[PBEsol on rescaled r²SCAN geometries (VASP)] silicon carbide (SiC) (P6_3mc), one O atom replacing one Si atom at the (0001)-plane stacking fault SF(4,1), 4H polytype, Zhdanov numbers counted towards the Si face, charge 0, relative to its hexagonal site in the bulk (remark: not checked against measurements): site energy at 0.3 Å from the fault center toward the cation face (cubic stacking) = 0.006 eV, site energy at 2.2 Å from the fault center toward the anion face (cubic stacking) = 0.012 eV, relative energy of the site with local hexagonal stacking 2.8 Å from the fault midplane on the cation-face side = -0.012 eV
[PBEsol on rescaled r²SCAN geometries (VASP)] GaAs (F-43m), B on Ga's site at the extrinsic stacking fault on (111), charge 0, relative to its site in the bulk (remark: not checked against measurements): site energy at 1.2 Å from the fault center toward the anion face (cubic stacking) = -0.005 eV, relative energy of the site with local hexagonal stacking 2.0 Å from the fault midplane on the cation-face side = 0.039 eV, site energy at 5.3 Å from the fault center toward the cation face (cubic stacking) = -0.011 eV